Computed values

amorphous indium gallium zinc oxide with an atomic ratio of In:Ga:Zn = 3:1:2, Zn atom (bonded to 4 O and 1 H; to 4 O without the defect; 1.70 Å from the defect) at an O vacancy holding two H (charge 0; as two H on metals; the missing O was bonded to 2 In, 1 Ga and 1 Zn; nearest metals In at 2.0 Å, In at 2.2 Å, Ga at 2.3 Å, Zn at 2.8 Å and Ga at 3.3 Å)
functional: LAK on r2SCAN geometries
remark: such values missed their lab check; a learned potential made the glass; includes a lasting rearrangement of the glass
quadrupole coupling C_Q of ⁶⁷Zn: -13.4 MHz

adlayer of NO on aluminum-terminated ZrAl3(110) with the D0₂₃ structure, 1.47 nm² of surface per periodic cell
functional: r2SCAN+rVV10//rev-vdW-DF2
remark: not checked against measurements; the surface itself rearranges; at best metastable in rev-vdW-DF2
mean adsorption energy per adsorbate (negative if bound) (7.5 per nm²): -2.72 eV